GGA-PBEsol predicts that Pt2Mo-type VNi2 in Immm (+4.5% [010]/[100] shear strain) has a DOS within ~0.2 eV of E_F of 0.856 states/eV per atom, an average Fermi velocity of 3.491 10⁵ m/s, a strain-induced change in total energy of 10.23 meV/atom and a shear stress of 6.623 GPa.
r2SCAN meta-GGA predicts that Lu3PdNi2 in P4/mmm (-2% biaxial strain in the (100) plane) has a DOS within ~0.2 eV of E_F of 0.562 states/eV per atom, a strain-induced change in total energy of 7.942 meV/atom and a mean in-plane normal stress in the tension-positive convention of -3.635 GPa.
GGA-PBEsol gives ordered SrPd2As1.5Sb0.5 in P-4m2 a DOS within ~0.2 eV of E_F of 0.500 states/eV per atom.
r2SCAN meta-GGA predicts that ordered Ti3Al0.5Ga0.5N in Amm2 (constrained to the Zr6AlGaN2 lattice) has a DOS within ~0.2 eV of E_F of 0.715 states/eV per atom.
r2SCAN meta-GGA gives ordered Sr2.5Ca0.5Li2 in P4/mmm a DOS within ~0.2 eV of E_F of 0.960 states/eV per atom.
GGA-PBEsol predicts that TiMnPt2 in P4/mmm has a DOS within ~0.2 eV of E_F of 0.719 states/eV per atom, an average Fermi velocity of 3.522 10⁵ m/s, a spin polarization near the Fermi level of -46.25 %, a G_VRH of 110.5 GPa, a polycrystalline Young's modulus (Hill) of 280.9 GPa and a C11 of 286.4 GPa.
GGA-PBEsol gives C54 TiGe2 (biaxially strained by +1% in the (010) plane) a DOS within ~0.2 eV of E_F of 0.370 states/eV per atom, a strain-induced change in total energy of 3.449 meV/atom and a mean in-plane normal stress in the tension-positive convention of 3.490 GPa.
PBEsol+SOC predicts that rock salt TiN in Fm-3m has a DOS within ~0.2 eV of E_F of 0.402 states/eV per atom and an average Fermi velocity of 7.359 10⁵ m/s.
GGA-PBEsol predicts that CuAg7 in Fm-3m has a DOS within ~0.2 eV of E_F of 0.275 states/eV per atom, a G_VRH of 42.89 GPa, a polycrystalline Young's modulus (Hill) of 115.2 GPa, a C11 of 153.4 GPa, a C12 of 106.9 GPa and a C44 of 64.61 GPa.
TM gives CsTlRuBr6 in F-43m a DOS within ~0.2 eV of E_F of 0.694 states/eV per atom, a spin polarization near the Fermi level of -100 % and a maximum spin magnetic moment on a single atom of 1.391 μB.
DFT-LDA predicts that ordered In0.5Ga0.5As0.25Sb0.75 in R-3m (constrained to the In2Ga2PSb3 lattice) (remark: doubtful) has a DOS within ~0.2 eV of E_F of 0.521 states/eV per atom.
HSE06 hybrid DFT predicts that Zr2GeC MAX phase has a DOS within ~0.2 eV of E_F of 0.278 states/eV per atom.
r2SCAN meta-GGA gives Sb2CuTe4 in P3m1 (on the lattice of Sb2AgTe4) a DOS within ~0.2 eV of E_F of 0.450 states/eV per atom.
r²SCAN+rVV10 predicts that Nb4Pt3Rh in Pmmm has a DOS within ~0.2 eV of E_F of 0.598 states/eV per atom.
GGA-PBEsol predicts that HfNb3CN2 in Imm2 has a DOS within ~0.2 eV of E_F of 0.438 states/eV per atom.
GGA-PBEsol predicts that SrCaIrRh3 in R3m (biaxially strained by +3% in the (11-20) plane) has a DOS within ~0.2 eV of E_F of 1.142 states/eV per atom, a strain-induced change in total energy of 21.78 meV/atom and a mean in-plane normal stress in the tension-positive convention of 5.978 GPa.